First-principles data

r2SCAN meta-GGA gives NiAl₂ (I4/mmm) a reflectance (450 nm) of 35 %, a reflectance (550 nm) of 50 %, a reflectance (633 nm) of 52 % and a reflectance (650 nm) of 54 %.

r2SCAN meta-GGA gives CaNiCN (P4/nmm) a reflectance (450 nm) of 34 %, a reflectance (550 nm) of 34 %, a reflectance (633 nm) of 32 % and a reflectance (650 nm) of 34 %.

r2SCAN meta-GGA gives CuSnO(AsO₄) (C2/c) a reflectance (450 nm) of 11 %, a reflectance (550 nm) of 12 %, a reflectance (633 nm) of 10 % and a reflectance (650 nm) of 11 %.

r2SCAN meta-GGA predicts that AlB2-type TaB₂ (P6/mmm) has a reflectance (450 nm) of 69 %, a reflectance (550 nm) of 68 %, a reflectance (633 nm) of 71 % and a reflectance (650 nm) of 72 %.

r2SCAN meta-GGA gives Y₄RuPd₂ (R3̄m) a reflectance (450 nm) of 48 %, a reflectance (550 nm) of 44 %, a reflectance (633 nm) of 49 % and a reflectance (650 nm) of 52 %.

r2SCAN meta-GGA predicts that HfRh₃Ge₂ (P6₃/mmc) has a reflectance (450 nm) of 44 %, a reflectance (550 nm) of 44 %, a reflectance (633 nm) of 47 % and a reflectance (650 nm) of 48 %.

r2SCAN meta-GGA gives SrCuAuSn₂ (I4̄m2) a reflectance (450 nm) of 54 %, a reflectance (550 nm) of 47 %, a reflectance (633 nm) of 43 % and a reflectance (650 nm) of 41 %.

r2SCAN meta-GGA predicts that Y₃ScAg₄ (P4/mmm) has a reflectance (450 nm) of 35 %, a reflectance (550 nm) of 38 %, a reflectance (633 nm) of 51 % and a reflectance (650 nm) of 53 %.

r2SCAN meta-GGA predicts that La₅Bi₂O₁₂ (C2/m) has a reflectance (450 nm) of 16 %, a reflectance (550 nm) of 15 %, a reflectance (633 nm) of 14 % and a reflectance (650 nm) of 13 %.

r2SCAN meta-GGA predicts that Sr₄Zn₃Si₅ (P6̄m2) has a reflectance (450 nm) of 38 %, a reflectance (550 nm) of 39 %, a reflectance (633 nm) of 46 % and a reflectance (650 nm) of 47 %.

r2SCAN meta-GGA predicts that Y₂Ni₄GaSi₃ (P4̄m2) has a reflectance (450 nm) of 41 %, a reflectance (550 nm) of 48 %, a reflectance (633 nm) of 50 % and a reflectance (650 nm) of 51 %.

r2SCAN meta-GGA predicts that TiNiPdZn (I4̄m2) has a reflectance (450 nm) of 54 %, a reflectance (550 nm) of 57 %, a reflectance (633 nm) of 54 % and a reflectance (650 nm) of 54 %.

r2SCAN meta-GGA gives ScCuAu₄ (P4/mmm) a reflectance (450 nm) of 48 %, a reflectance (550 nm) of 49 %, a reflectance (633 nm) of 52 % and a reflectance (650 nm) of 54 %.

r2SCAN meta-GGA predicts that YIr₃P₂ (C2/m) has a reflectance (450 nm) of 47 %, a reflectance (550 nm) of 48 %, a reflectance (633 nm) of 46 % and a reflectance (650 nm) of 47 %.

r2SCAN meta-GGA predicts that La3Pt2In3 (P-62m) has a reflectance (450 nm) of 43 %, a reflectance (550 nm) of 51 %, a reflectance (633 nm) of 60 % and a reflectance (650 nm) of 62 %.

r2SCAN meta-GGA predicts that Zr₅Mn₄Fe (P4/mmm) has a reflectance (450 nm) of 43 %, a reflectance (550 nm) of 44 %, a reflectance (633 nm) of 48 % and a reflectance (650 nm) of 49 %.